Computed values

We ran MACE-MPA-0 (machine-learned potential) on Sc$_{2}$In$_{2}$As$_{3}$N in I4/mmm and found that its atomic volume is 20.0 Å^3/atom. When Pb2O3 in P21/c (+3.6% uniaxial strain along [100], other dimensions held) is calculated with PBEsol, the theoretical VBM–CBM gap is 1.06 eV. We ran PBEsol on RuCoSi$_{4}$ in R$\bar{3}$m (at 5 GPa) and found that its atomic volume is 13.3 Å^3/atom. We ran PBEsol on Zn$_{4}$CI$_{4}$ in I4/mmm and found that its formation energy per atom is 0.28 eV atom⁻¹. We ran SevenNet-l3i5 (machine-learned potential) on Al$_{3}$PAs$_{2}$ in Imm2 and found that its bulk modulus B is 75 GPa. We ran MACE-MPA-0 (machine-learned potential) on NiCuAl$_{4}$ in P4/mmm and found that its elastic modulus C$_{44}$ is 46.61 GPa. When half-Heusler NbRuSb in F-43m is calculated with MACE-MPA-0 (machine-learned potential), the atomic volume is 19.7 Å^3/atom. We ran LDA on a sheet of PbSnI$_{6}$ (+4.8% in-plane biaxial strain) and found that its E$_{vac}$ − E$_{CBM}$ is 5.51 eV. We ran PBE on α-Si$_{3}$N$_{4}$ in P31c (shear strain of +1.5% between the [11$\bar{2}$0] and [0001] directions) and found that its average nearest-neighbor distance is 1.739 Å, its d$_{min}$(Si–first shell) is 1.731 Å and its first-shell Si bond distance (max.) is 1.763 Å. When HfTi3Si4 in Pm (+0.75% shear strain between [100] and [010]) is calculated with MACE-MPA-0 (machine-learned potential), the strain-induced change in total energy is 0.383 meV per atom and the tangential stress is 1.066 GPa. When WMoGe2Si2 in C2/m (-1.5% biaxial strain in the (010) plane) is calculated with PBEsol, the mean density of states in a window of roughly ±0.2 eV centred on E$_{F}$ is 0.123 states/eV per atom, the strain-induced change in total energy is 9.623 meV per atom and the average in-plane stress (tensile positive) is -7.420 GPa. When ordered Al$_{0.25}$In$_{0.75}$N in P$\bar{4}$3m is calculated with LAK, the average electron effective mass is 0.12 m₀. In the lab, BN (P63mc) shows a = 2.553, c = 4.228 Å (wurtzite, XRD) and a density of 3.48 g/cm³ (wurtzite, 300 K). When w-BN is calculated with PBE, the lattice parameter a is 2.554 Å, the cell parameter along the c axis is 4.224 Å, the crystal density is 3.455 g/cm3 and the average nearest-neighbor distance is 1.567 Å. When NiAl (CsCl structure, Pm-3m) at ambient pressure is measured, the band gap is 0 eV (metallic, no gap). We ran BLYP on B2 NiAl (at 4.5 GPa) and found that its theoretical VBM–CBM gap is 0.00 eV. We ran PBE on a sheet of GeSe (-0.5% in-plane biaxial strain) and found that its strain-induced change in total energy is 0.564 meV per atom and its mean normal membrane stress (tension positive) is -0.215 N/m. We ran r2SCAN on a sheet of WMo3SSe7 (-1% biaxial strain in its plane) and found that its average nearest-neighbor distance is 2.492 Å, its separation of the outermost nuclei along the surface normal is 3.425 Å, its d$_{min}$(Se–first shell) is 2.520 Å and its first-shell Se bond distance (max.) is 2.538 Å.